Formula  Case  Method  Remark  log10 of the pre-exponential factor in s⁻¹ at 900 °C, including the zero-point contribution
hydrogenated amorphous silicon carbide (SiC:H) with 42% H (modelled as Si40C44H60)  reaction Si-CH3 + H2O → Si-OH + CH4 of one molecule with one Si-CH3 bond, at one 1.85 Å bond picked for a low transition state, with the attacked Si bonded to 4 C, and the leaving C to 3 H and 1 Si at angles of 105°, 111° and 116° to the bond  transition-state theory on r²SCAN+rVV10  not checked against measurements; the glass is a bond-switching model; no tunnelling or back reaction  12.5